Compound & Space group & Case & Theory & Remark & Result \\
\hline
wurtzite AlN & No. 186 & magnesium-on-aluminum substitution (MgAl), charge -1, no free-carrier scattering, 1e20 defects/cm³, averaged over directions & r2SCAN + T-matrix and Boltzmann transport & this method missed its lab check on dopants that give free carriers & phonon thermal conductivity at 300 K with the defect's mass mismatch but unchanged force constants 342 W/m-K \\
monoclinic HfO2 & P21/c & Ca on Hf's site, charge -2, no free-carrier scattering, averaged over directions & r2SCAN + T-matrix and Boltzmann transport & this method missed its lab check on dopants that give free carriers; the defect's scattering is probably a little low; the host's anharmonic force constants fit less well than usual & lattice thermal conductivity (LTC) with 1 × 10^17 defects/cm^3 at T = 300 K 13.0 W/m-K; lattice thermal conductivity κ$_{L}$ (300 K, 1e18 defects/cm³) 13.0 W/m-K; lattice heat conductivity for 1 × 10¹⁹ defects per cubic centimeter at 300 K 12.8 W/m-K; lattice thermal conductivity (LTC) with 1 × 10^20 defects/cm^3 at T = 300 K 11.5 W/m-K; lattice thermal conductivity κ$_{L}$ (300 K, 1e21 defects/cm³) 7.11 W/m-K \\
4H-SiC & P63mc & Al on C's site, 4H polytype, hexagonal (h) C site, charge +1, 2 unpaired electrons, no free-carrier scattering, averaged over directions & HSE06 (partly with r2SCAN force constants) + T-matrix and Boltzmann transport & the same calculation in r2SCAN missed its lab check on dopants that give free carriers; the defect's scattering is probably a little low; leaves out scattering by the defect's spin or reorientation; from a small supercell, whose images affect the defect strongly & lattice thermal conductivity (LTC) with 1 × 10^17 defects/cm^3 at T = 300 K 468 W/m-K; lattice thermal conductivity κ$_{L}$ (300 K, 1e18 defects/cm³) 442 W/m-K; lattice heat conductivity for 1 × 10¹⁹ defects per cubic centimeter at 300 K 334 W/m-K; lattice thermal conductivity (LTC) with 1 × 10^20 defects/cm^3 at T = 300 K 170 W/m-K \\
diamond cubic Si & - & carbon in an interstitial position (C$_\text{i}$), charge +1, 1 unpaired electron, no free-carrier scattering, 1e20 defects/cm³ & HSE06 (partly with r2SCAN force constants) + T-matrix and Boltzmann transport & the same calculation in r2SCAN missed its lab check on dopants that give free carriers; leaves out scattering by the defect's spin or reorientation; from a small supercell, whose images affect the defect strongly & phonon thermal conductivity at 300 K including only the defect's force-constant perturbation and not its mass 82.2 W/m-K \\
rhombohedral ZnInGaO$_{4}$ & No. 160 & zirconium-on-indium substitution (ZrIn), ordered model, charge +1, no free-carrier scattering, 1e20 defects/cm³, averaged over directions & r2SCAN + T-matrix and Boltzmann transport & this method missed its lab check on dopants that give free carriers; the defect's scattering is probably a little low; the change in the bonds probably reaches beyond the atoms calculated; the real, disordered material conducts heat much less well & κ$_{L}$ (300 K, boundary MFP 20 nm) 5.49 W/m-K; κ$_{L}$ (300 K, boundary MFP 100 nm) 9.79 W/m-K; κ$_{L}$ (300 K, boundary MFP 1000 nm) 16.6 W/m-K \\
alpha-GaN & - & iron-on-gallium substitution (FeGa), charge +1, 4 unpaired electrons, no free-carrier scattering, 1e20 defects/cm³, averaged over directions & PBEsol (partly with r2SCAN force constants) + T-matrix and Boltzmann transport & the same calculation in r2SCAN missed its lab check on dopants that give free carriers; the defect's scattering is probably a little low; leaves out scattering by the defect's spin or reorientation; from a small supercell, whose images affect the defect strongly; sensitive to a small gap between the defect's levels & lattice thermal conductivity κ$_{L}$ at 300 K including only the force-constant perturbation of the defect 110 W/m-K \\
α-Al$_{2}$O$_{3}$ & - & calcium-on-aluminum substitution (CaAl), charge -1, no free-carrier scattering, 1e20 defects/cm³, averaged over directions & r2SCAN + T-matrix and Boltzmann transport & this method missed its lab check on dopants that give free carriers; the defect's scattering is probably a little low & lattice thermal conductivity κ$_{L}$ at 300 K including only the force-constant perturbation of the defect 32.5 W/m-K \\
zinc-blende AlAs & No. 216 & magnesium-on-aluminum substitution (MgAl), charge -1, no free-carrier scattering, 1e20 defects/cm³ & PBEsol (partly with r2SCAN force constants) + T-matrix and Boltzmann transport & the same calculation in r2SCAN missed its lab check on dopants that give free carriers; the defect's scattering is probably a little low & lattice thermal conductivity κ$_{L}$ at 300 K including only the force-constant perturbation of the defect 43.5 W/m-K \\
cubic BAs & No. 216 & titanium-on-boron substitution (TiB), neutral, 1 unpaired electron, Ti relaxed off the site, like an interstitial beside a vacancy & PBEsol (partly with r2SCAN force constants) + T-matrix and Boltzmann transport & the same calculation in r2SCAN missed its lab check; leaves out scattering by the defect's spin or reorientation; rough, as its electronic state depends on the k-points; sensitive to a small gap between the defect's levels & lattice thermal conductivity (LTC) with 1 × 10^17 defects/cm^3 at T = 300 K 1200 W/m-K; lattice thermal conductivity κ$_{L}$ (300 K, 1e18 defects/cm³) 864 W/m-K; lattice heat conductivity for 1 × 10¹⁹ defects per cubic centimeter at 300 K 282 W/m-K; lattice thermal conductivity (LTC) with 1 × 10^20 defects/cm^3 at T = 300 K 77.1 W/m-K \\
β-Si3N4 & P63/m & Sn on Si's site, charge -2, Sn relaxed off the site, like an interstitial beside a vacancy, no free-carrier scattering, 1e20 defects/cm³, averaged over directions & r2SCAN + T-matrix and Boltzmann transport & this method missed its lab check on dopants that give free carriers; the defect's scattering is probably a little low; this method makes the pure crystal's conductivity far too high & lattice thermal conductivity κ$_{L}$ at 300 K including only the force-constant perturbation of the defect 91.8 W/m-K \\
cubic C & No. 227 & substitutional selenium (SeC), neutral & r2SCAN + T-matrix and Boltzmann transport & this method missed its lab check & lattice thermal conductivity (LTC) with 1 × 10^17 defects/cm^3 at T = 300 K 2300 W/m-K; lattice thermal conductivity κ$_{L}$ (300 K, 1e18 defects/cm³) 2040 W/m-K; lattice heat conductivity for 1 × 10¹⁹ defects per cubic centimeter at 300 K 1200 W/m-K; lattice thermal conductivity (LTC) with 1 × 10^20 defects/cm^3 at T = 300 K 356 W/m-K \\
B4 ZnO & - & zirconium-on-zinc substitution (ZrZn), charge +2, no free-carrier scattering, 1e20 defects/cm³, averaged over directions & PBEsol (partly with r2SCAN force constants) + T-matrix and Boltzmann transport & the same calculation in r2SCAN missed its lab check on dopants that give free carriers; the defect's scattering is probably a little low; the change in the bonds probably reaches beyond the atoms calculated & lattice thermal conductivity κ$_{L}$ at 300 K including only the force-constant perturbation of the defect 30.3 W/m-K \\
zinc-blende AlP & F-43m & C on Al's site, charge +1, no free-carrier scattering, 1e20 defects/cm³ & r2SCAN + T-matrix and Boltzmann transport & this method missed its lab check on dopants that give free carriers; the defect's scattering is probably a little low & lattice thermal conductivity κ$_{L}$ at 300 K including only the force-constant perturbation of the defect 66.6 W/m-K \\
zinc-blende GeSi & No. 216 & iron-on-germanium substitution (FeGe), ordered model, charge -1, 1 unpaired electron, no free-carrier scattering, 1e20 defects/cm³ & r2SCAN + T-matrix and Boltzmann transport & this method missed its lab check on dopants that give free carriers; leaves out scattering by the defect's spin or reorientation; rough, as its electronic state depends on the k-points; the real, disordered material conducts heat much less well & κ$_{L}$ (300 K, boundary MFP 20 nm) 7.86 W/m-K; κ$_{L}$ (300 K, boundary MFP 100 nm) 15.6 W/m-K; κ$_{L}$ (300 K, boundary MFP 1000 nm) 22.5 W/m-K \\
ZB InAs & - & iron-on-indium substitution (FeIn), neutral, 5 unpaired electrons, 1e20 defects/cm³ & r2SCAN + T-matrix and Boltzmann transport & this method missed its lab check; leaves out scattering by the defect's spin or reorientation; the host's gap nearly or wholly closes in this functional & κ$_{L}$ (300 K, boundary MFP 20 nm) 2.93 W/m-K; κ$_{L}$ (300 K, boundary MFP 100 nm) 6.23 W/m-K; κ$_{L}$ (300 K, boundary MFP 1000 nm) 12.5 W/m-K \\
beta-Ga2O3 & C2/m & Cu on Ga's site, octahedral Ga site, neutral, 2 unpaired electrons, averaged over directions & PBEsol (partly with r2SCAN force constants) + T-matrix and Boltzmann transport & the same calculation in r2SCAN missed its lab check; leaves out scattering by the defect's spin or reorientation & lattice thermal conductivity (LTC) with 1 × 10^17 defects/cm^3 at T = 300 K 17.0 W/m-K; lattice thermal conductivity κ$_{L}$ (300 K, 1e18 defects/cm³) 17.0 W/m-K; lattice heat conductivity for 1 × 10¹⁹ defects per cubic centimeter at 300 K 16.9 W/m-K; lattice thermal conductivity (LTC) with 1 × 10^20 defects/cm^3 at T = 300 K 16.5 W/m-K; lattice thermal conductivity κ$_{L}$ (300 K, 1e21 defects/cm³) 13.9 W/m-K \\
wurtzite InN & - & gallium-on-indium substitution (GaIn), neutral, 1e20 defects/cm³, averaged over directions & PBEsol (partly with r2SCAN force constants) + T-matrix and Boltzmann transport & the same calculation in r2SCAN missed its lab check; the host's gap nearly or wholly closes in this functional & κ$_{L}$ (300 K, boundary MFP 20 nm) 10.3 W/m-K; κ$_{L}$ (300 K, boundary MFP 100 nm) 23.7 W/m-K; κ$_{L}$ (300 K, boundary MFP 1000 nm) 47.0 W/m-K \\
zinc-blende GaAs & F-43m & Ru on Ga's site, charge +1, no free-carrier scattering, 1e20 defects/cm³ & r2SCAN + T-matrix and Boltzmann transport & this method missed its lab check on dopants that give free carriers; the defect's scattering is probably a little low & κ$_{L}$ (300 K, boundary MFP 20 nm) 6.34 W/m-K; κ$_{L}$ (300 K, boundary MFP 100 nm) 13.9 W/m-K; κ$_{L}$ (300 K, boundary MFP 1000 nm) 25.8 W/m-K \\
cubic BN & - & chlorine-on-nitrogen substitution (ClN), charge +1, 1 unpaired electron, no free-carrier scattering, 1e20 defects/cm³ & PBEsol (partly with r2SCAN force constants) + T-matrix and Boltzmann transport & the same calculation in r2SCAN missed its lab check on dopants that give free carriers; leaves out scattering by the defect's spin or reorientation; rough, as a distortion around the defect is nearly unstable; rough, as it relaxed to another structure than r2SCAN's; that move may be an artifact of one k-point & phonon thermal conductivity at 300 K with the defect's mass mismatch but unchanged force constants 515 W/m-K \\
m-ZrO$_{2}$ & - & magnesium-on-zirconium substitution (MgZr), charge -2, no free-carrier scattering, averaged over directions & HSE06 (partly with r2SCAN force constants) + T-matrix and Boltzmann transport & the same calculation in r2SCAN missed its lab check on dopants that give free carriers; the defect's scattering is probably a little low; the host's anharmonic force constants fit less well than usual & lattice thermal conductivity (LTC) with 1 × 10^17 defects/cm^3 at T = 300 K 11.1 W/m-K; lattice thermal conductivity κ$_{L}$ (300 K, 1e18 defects/cm³) 11.1 W/m-K; lattice heat conductivity for 1 × 10¹⁹ defects per cubic centimeter at 300 K 10.9 W/m-K; lattice thermal conductivity (LTC) with 1 × 10^20 defects/cm^3 at T = 300 K 9.55 W/m-K; lattice thermal conductivity κ$_{L}$ (300 K, 1e21 defects/cm³) 5.57 W/m-K \\
zinc-blende InP & F-43m & Bi on P's site, neutral & r2SCAN + T-matrix and Boltzmann transport & this method missed its lab check & lattice thermal conductivity (LTC) with 1 × 10^17 defects/cm^3 at T = 300 K 63.1 W/m-K; lattice thermal conductivity κ$_{L}$ (300 K, 1e18 defects/cm³) 56.7 W/m-K; lattice heat conductivity for 1 × 10¹⁹ defects per cubic centimeter at 300 K 41.1 W/m-K; lattice thermal conductivity (LTC) with 1 × 10^20 defects/cm^3 at T = 300 K 21.9 W/m-K; lattice thermal conductivity κ$_{L}$ (300 K, 1e21 defects/cm³) 8.37 W/m-K \\
rutile SnO$_{2}$ & No. 136 & carbon-on-oxygen substitution (CO), charge +4, C relaxed off the site, like an interstitial beside a vacancy, no free-carrier scattering, 1e20 defects/cm³, averaged over directions & r2SCAN + T-matrix and Boltzmann transport & this method missed its lab check on dopants that give free carriers & phonon thermal conductivity at 300 K with the defect's mass mismatch but unchanged force constants 47.0 W/m-K \\
diamond-cubic Ge & - & substitutional platinum (PtGe), neutral & PBEsol (partly with r2SCAN force constants) + T-matrix and Boltzmann transport & the same calculation in r2SCAN missed its lab check; rough, as its electronic state depends on the k-points; the host's gap nearly or wholly closes in this functional; rough, as an atom is too loosely held to be harmonic; the force constants are rough & lattice thermal conductivity (LTC) with 1 × 10^17 defects/cm^3 at T = 300 K 48.4 W/m-K; lattice thermal conductivity κ$_{L}$ (300 K, 1e18 defects/cm³) 43.5 W/m-K; lattice heat conductivity for 1 × 10¹⁹ defects per cubic centimeter at 300 K 31.5 W/m-K; lattice thermal conductivity (LTC) with 1 × 10^20 defects/cm^3 at T = 300 K 13.7 W/m-K; lattice thermal conductivity κ$_{L}$ (300 K, 1e21 defects/cm³) 3.28 W/m-K \\
cubic BP & - & germanium-on-phosphorus substitution (GeP), charge -1, no free-carrier scattering, 1e20 defects/cm³ & HSE06 (partly with r2SCAN force constants) + T-matrix and Boltzmann transport & the same calculation in r2SCAN missed its lab check on dopants that give free carriers & phonon thermal conductivity at 300 K with the defect's mass mismatch but unchanged force constants 229 W/m-K; lattice thermal conductivity κ$_{L}$ at 300 K including only the force-constant perturbation of the defect 464 W/m-K \\